Simulation summary

Compound, Space group, System, Functional, Remark, Result
amorphous In-Zn oxide (In:Zn = 1:1), -, "O atom (bonded to 1 In and 3 Zn at 1.93 to 2.19 Å), defect-free, quenched sample 5", LAK on r²SCAN geometries, such values missed their lab check; a learned potential made the glass, ¹⁷O QCC (C_Q) 2.31 MHz
"the aqueous cleavage of the Si-Si bond of Si(OH)-Si at a corner of a ten-atom cage cut from silicon and capped with H, as on a (111) face (a cluster model of silicon) by OH⁻ with N(CH3)4⁺", -, "3 further explicit waters, etchant at 1 mol/L, its parts already together, direct path with no adduct", ωB97M-V/SMD//B3LYP-D4, this method missed its lab check, "reactant-complex free energy at 25 °C, referenced to the free reactants -25.9 kJ mol⁻¹; Gibbs free energy of TS1 (Si–O formation, Si–Si cleavage and H transfer) relative to the separated reactants at 25 °C 42.2 kJ mol⁻¹; G(intermediate) − G(separated reactants) at 25 °C (bond broken, new group on the center) -6.2 kJ mol⁻¹; ΔG‡(TS2, H transfer) measured from the separated reactants at 25 °C 9.0 kJ mol⁻¹; G_rel of the product complex (25 °C, reference: infinitely separated reactants) -95.8 kJ mol⁻¹"
the reaction cyclo[CCCH2CH2CCCHCH]* → cyclo[CCCH2CHCCCHCH]* + H* on Ir(100), -, -, optB88-vdW//rev-vdW-DF2, not checked against measurements, reaction energy with each species adsorbed separately 0.00 eV
"Mo/o-ZrO2/Mo stack in short circuit ((001)-oriented Pca2_1 film, (110)-oriented metal)", -, "8 cation planes thick, bcc Mo strained to fit the film, abrupt single-domain model, polarization counted from cubic fluorite, with 1/2 H added for each outermost cation at its top interface", r²SCAN+rVV10, not checked against measurements, "Φ_Bn(P↑) − Φ_Bn(P↓), averaged over both interfaces -0.11 eV; ΔE (P_up state minus P_down state) -0.13 J m⁻²; top-contact voltage for zero energy difference between opposite polarizations, to linear order 0.12 V"
NbSi2, P6222, "dissolved Ge, rich limits set by the pure elements or spontaneous vacancies, ignoring other compounds", RPBE on r²SCAN geometries, not checked against measurements, "activation energy for interstitial diffusion at equilibrium under Nb-rich conditions, referenced to the most stable site 4.80 eV; activation energy for interstitial diffusion at equilibrium under Si-rich conditions, referenced to the most stable site 4.01 eV"
3C-SiC, F-43m, "Cl on C's site, charge +1", PBEsol (partly with r²SCAN force constants) + T-matrix, "not checked against measurements; the defect's scattering is probably a little low; a charged defect's resonance can depend on the cell's size; from a small supercell, whose images affect the defect strongly", "lowest-lying phonon scattering resonance frequency, phase-shift derived, sharp or broad 5.7 THz"
uncovered (0001) face of ruthenium, -, "band of the umbrella of CH3 bonded to three Ru (one mode per cell) at the reacting site after the step AlMe2(OiPr) → AlMe(OiPr)* + Me*, simulation cell of 1.0 nm²", r²SCAN+rVV10, such values missed their lab check in r2SCAN+rVV10; the product may have lower forms, harmonic frequency ω 1189 cm-1; harmonic vibrational frequency upon H-to-D isotopic substitution 893 cm-1
B3-type AlN with cation-site occupancies of 2.08% Li and 4.17% Ti, -, "zero stress, one Al45Ti2LiN48 special quasirandom structure (SQS)", r²SCAN+rVV10, -, effective coordination of Al atoms 4.0; mean bond distance of Al to its bonded neighbours 1.890 Å; effective coordination of Li atoms 4.0; mean bond distance of Li to its bonded neighbours 2.031 Å; effective coordination of Ti atoms 4.0; mean bond distance of Ti to its bonded neighbours 1.915 Å
the gas-phase dissociative ionization e⁻ + CoCp(CO)(CNMe) → Co(CO)(CNMe)⁺ + Cp + 2 e⁻, -, CNMe: methyl isocyanide, B2GP-PLYP-D3(BJ)//ωB97X-D3(BJ), not checked against measurements, 0 K thermochemical threshold energy 10.18 eV
MgO, Fm-3m, "Li on Mg's site next to N on O's site, charge +3, spin 1/2, about Cs symmetry, nucleus: Mg with 6 O at 2.03 to 2.42 Å, 3.23 Å from the atom with the most spin, mean of 2 alike", HSE06 hybrid DFT, the isotropic part lacks core polarization, ²⁵Mg isotropic hyperfine coupling constant -0.26 MHz; b(²⁵Mg) = (A∥ − a)/2 -0.17 MHz
monoclinic zirconia, #14, "Mn incorporated on the Zr sublattice, charge 0, spin 3/2, about C1 symmetry, nucleus: Mn with 6 O at 1.84 to 2.16 Å, part of the defect and with the most spin", r²SCAN on HSE06 geometries, -, net spin within the atom's Voronoi cell 2.927 electrons
hydroxylated monoclinic HfO2(-111) with terminal and bridging OH densities of 2.3 and 2.3 nm⁻² respectively, -, "band of the O-H stretch of OH bonded to Hf (one mode per cell) at the reacting site before the step O-H* + TaCl5 → O-TaCl4* + HCl, simulation cell of 1.3 nm²", rev-vdW-DF2, not checked against measurements, IR intensity per cell with the field normal to the surface 12 km/mol
antimonselite (antimony selenide), -, Pd at an interstitial site, r²SCAN+rVV10 with HSE06 band edges, a lower state may be missing; less sure for a partly filled d or f shell; a charge may not be stable, E(4+/2+) - E_VBM 0.29 eV; E_CBM - E(4+/2+) 1.12 eV
α-alumina, -, "La incorporated on the Al sublattice complexed with Cu at an interstitial site, charge +1, atom: O with 3 Al at 1.81 to 1.86 Å and 1 La at 2.54 Å, 2.5 Å from the defect", HSE06 ΔSCF on r²SCAN geometries, such values missed their lab check, O 1s binding energy shift with respect to the pristine bulk 0.15 eV
unsupported (100) nanosheet comprising 6 cationic layers of orthorhombic Pca21-Hf0.5Zr0.5O2, -, "polar axis c, Hf and Zr in alternate planes, 1×2 cell, bare, doped with 1 Ta for Hf and 1 N for O per 51 Å² cell, dopants in the outermost cation layer at the face with the lower vacuum level before doping", r²SCAN on r²SCAN+rVV10 geometries, not checked against measurements; the doped film is only metastable, "doping energy with monoclinic TaON as Ta reservoir and monoclinic HfO2 as product phase -0.204 eV per Ta; doping-induced shift in the vacuum-level offset (high-E_vac side minus low-E_vac side, as assigned before doping) 0.25 eV"
copper substituted for silicon at the coincidence interface joining the silicon-terminated (111) faces of CoSi2 and 3C-SiC, -, "Γ = 1/1.10 atoms/nm², 9:13 interface supercell, twisted by 13.9°, SiC lattice strained 1.5% and 1.5%", r2SCAN meta-GGA, "not checked against measurements; an idealized interface, with no sites tried inside the SiC", "fracture-surface segregation energy of a substitutional solute relative to bulk CoSi2, solute on the CoSi2 side (negative if bound) -0.27 eV"
reactant complex of the gas-phase silylation Ni(tmeda)Cl2 + SiHCl3 → Ni(SiCl3)(tmeda)Cl + HCl, -, triplet; tmeda: tetramethylethylenediamine, ωB97X-D3(BJ), -, "S − ΣS(free reactants) at 298 K, 1 bar -167.6 J/(mol K); sum of Hirshfeld charges on the atoms of the first reactant 0.00 e; summed atomic spin populations Σρ_spin of the reactant 1 fragment 1.99"
Ca-doped wurtzite ZnO with Ca on 8.33% of cation sites, -, "(0001)-oriented film at +3% epitaxial strain, biaxial, one Zn44Ca4O48 special quasirandom structure, uniform switching through the hexagonal layered (h-BN-type) phase", DFT-LDA, the same calculation in r2SCAN+rVV10 missed its lab check; real films switch at far lower fields, "intrinsic switching field from the maximum slope of the energy path, forward 15.0 MV/cm; homogeneous-switching coercive field from the path's steepest slope, backward 15.0 MV/cm"
uncovered (111) face of copper, -, "I atom (bonded to 3 Cu of the surface; one of 3 alike) of reacted SbI3 (split into Sb (on Cu) and 3 × I (on Cu)), surface coverage 1.14 nm⁻²", r²SCAN ΔSCF on r²SCAN+rVV10 geometries, "its lab check passed, but had no case like this; other products may be lower", I 3d5/2 core-level binding energy relative to E_F (calibrated against one experimental peak) 619.35 eV
Mn substituting for Sc at the Σ3 (112)[1-10] symmetric tilt grain boundary of L1₂ Al3Sc, -, areal solute density 0.61 atoms/nm², DFT-LDA, -, μ(Mn solute) 2.01 Bohr magnetons
amorphous InGaZnO4, -, "O atom (neighbours Zn at 1.91 Å (which has 4 O), Ga at 1.93 Å (5 O), In at 2.06 Å (5 O); 3.18 Å from the defect) at an O vacancy with one H 2.3 Å away (charge -1; as H on metal; the missing O was bonded to 3 In and 1 Ga; the metals nearest to the vacant site are In at 1.9 Å, In at 1.9 Å, Ga at 2.1 Å, In at 2.6 Å and Ga at 3.6 Å)", LAK on r²SCAN geometries, "such values missed their lab check; a learned potential made the glass; it may ionize in a larger cell; metals trap two of the electrons, and in HSE06 such forms are almost never as stable as charge +1", ¹⁷O QCC (C_Q) 5.61 MHz; quadrupolar asymmetry parameter η_Q 0.76
[Pd(SO4)2(H2O)2]2- (solvent: water), -, "square planar, singlet, ligand bound by 2 sulfuryl O; ligand, in any protonation state: sulfate", ωB97M-V/SMD//B3LYP-D4 with no outer waters, -, energy of the highest occupied molecular orbital -9.669 eV; LUMO energy (may be a diffuse state) -0.197 eV; continuum solvation energy -845.7 kJ mol⁻¹; dipole moment (origin at the center of mass) 18.94 D
transition state of the gas-phase protolysis AlH(CH3CH(CH3)O)(CH3) + H2 → AlH2(CH3CH(CH3)O) + CH4, -, on the S = 0 spin surface, ωB97X-D3(BJ), -, Al-C distance (breaking bond) 2.10 Å; Al-C Mayer bond order (breaking bond) 0.67; H–H distance of the bond being broken 1.07 Å; Mayer bond order of the breaking H-H bond 0.38; forming Al–H bond length 1.75 Å; BO_Mayer(Al–H) of the forming bond 0.48
Cl-passivated 2×1 Ge(100) surface with each dimer atom capped by a single Cl, -, "one impact of a neutral 25 eV Ar atom, vertical incidence, aimed 0.1 Å from the highest Ge, line passing 0.70 Å from an Cl at z = +2.0 Å and 0.10 Å from an Ge at z = 0 (z up from the top), slab 0 K, depth below the host's top atom, negative above", r²SCAN molecular dynamics, "one trajectory, not a mean", projectile depth at 41.6 fs -2.70 Å; projectile depth at 57 fs -2.42 Å; projectile depth at 92.3 fs -2.29 Å; projectile depth at 128.6 fs -2.47 Å; projectile depth at 209.6 fs -3.20 Å; projectile depth at 251.6 fs -3.71 Å
NH2/NH-terminated β-Si3N4(0001) with 6.0 NH2 nm⁻² and 6.0 NH nm⁻², -, "surface N atom (bonded to H and Si, and to Ta of the adsorbate; accepting an H bond from N, donating an H bond to N; 0.1 Å above the adsorbate-free surface's top heavy atom) beside the adsorbed product of the step N-H* + Ta(NtBu)(NEt2)3 → N-Ta(NtBu)(NEt2)2* + HNEt2, surface coverage 0.67 nm⁻²", PBEsol ΔSCF on r²SCAN+rVV10 geometries, "its lab check passed, but had no case like this; the product may have lower forms", "N 1s binding energy (referenced to the vacuum level of the adsorbate-free surface, calibrated to one measured line) 400.91 eV; E_B(N 1s) − E_B(substrate N 1s) 0.36 eV"
"hydroxylated wurtzite ZnO(0001), with 5.6 bridging OH per nm²", -, "surface O atom (bonded to Mo of the adsorbate; 0.6 Å above the adsorbate-free surface's top heavy atom) beside intact adsorbed MoF6, coverage 0.92 per nm²", r²SCAN on r²SCAN+rVV10 geometries, "the slab has an unscreened polarization field; partly dissociated, with a bond stretched by over 18%; a bond of the surface opens; less sure, as electrons probably drifted into a level that the hole pulls down", "Bader charge on O in the core-hole state, including the charge of the hole -0.58 e"
γ-InSe (R3m) with Cd on 6.25% of the In sites (1.1×10²¹ cm⁻³), -, "bulk layered crystal, periodic array of neutral dopants, site beside 3 Se and 1 In (in its layer's lower half, along z), at the undoped r2SCAN+rVV10 lattice, site symmetry 3m, no spin-orbit coupling", TASK on r²SCAN+rVV10 geometries, "the same calculation in HSE06 missed its lab check; another form is close in energy, and other methods may prefer it", computed doping-induced band gap change between the host-like band edges -0.092 eV
ruthenium interstitial in amorphous Zn2SiO4, -, mean of per-cell minimum-energy sites, HSE06 on r²SCAN geometries, not checked against measurements; a learned potential made the glass, E(3+/2+) - E_VBM 1.97 eV
elementary step SiCl2N(CH3)2* → N(CH3)2* + SiCl2* on Ti5Si3(0001) with mixed Si/Ti termination, -, -, r²SCAN+rVV10//rev-vdW-DF2, "the same calculation in rev-vdW-DF2 missed its lab check; run without spin, with rev-vdW-DF2's change with spin added; the program warned about an electronic state", reaction barrier measured from the adsorbed reactant 1.60 eV
(100) HfF4 with one additional HfF4 unit, -, "reaction Hf(OCH3)* + 3 F* → HfF3(OCH3)(g) at the added Hf atom (originally bonded to 6 F), cell area 1.52 nm²", HSE06-D3(BJ)//r²SCAN+rVV10, not checked against measurements, energy cost of releasing the etch product from the surface into the gas phase 1.89 eV
bare Rh(111), -, "ordered monolayer of the phosphonic acid C10H6F17O3P (R-PO(OH)2 → RPO3H* + ½ H2, R = 1H,1H,2H,2H-perfluorodecyl), 2.68 molecules per nm², 1 per cell", optB88-vdW on rev-vdW-DF2 geometries, not checked against measurements, "per-molecule reaction energy ΔE_r (from the uncoated surface and gaseous reactant, ΔE_r < 0 favorable) -2.45 eV"
amorphous In-Ga-Zn oxide (In:Ga:Zn = 1:4:1), -, "O atom (neighbours Ga at 1.86 Å (which has 3 O), Zn at 2.00 Å (4 O), Zn at 2.05 Å (5 O), In at 2.13 Å (5 O); 3.58 Å from the defect) at an O vacancy holding one H (charge 0; as H on metal; the missing O was bonded to 1 In and 2 Ga; nearest metals Ga at 1.7 Å, Ga at 1.9 Å, In at 2.4 Å, Ga at 3.4 Å and Zn at 3.5 Å)", LAK on r²SCAN geometries, a learned potential made the glass; it may ionize in a larger cell; this form is never the stable one in HSE06, site-projected s spin magnetisation (PAW sphere) 0.008 electrons; p-orbital spin population in the atom's PAW sphere 0.048 electrons